2H-silicon carbide, N atom occupying a C lattice site (NC), 5.56% N
functional: DFT-LDA
calculated largest energy gap near the Fermi level: 2.296 eV
calculated HOMO-LUMO gap: 0.000 eV
measured: undoped SiC (2H, P63mc): band gap 3.2 eV

willemite-II silicon nitride
functional: r2SCAN meta-GGA
calculated largest energy gap near the Fermi level: 4.740 eV
calculated HOMO-LUMO gap: 4.740 eV
measured: Si3N4 (amorphous): band gap 5.0 eV (stoichiometric)

WMo3SeTe7 (P3m1), neutral Te vacancy (site 1 of 7), 36-atom cell
functional: DFT (PBEsol)
remark: doubtful
calculated largest energy gap near the Fermi level: 0.286 eV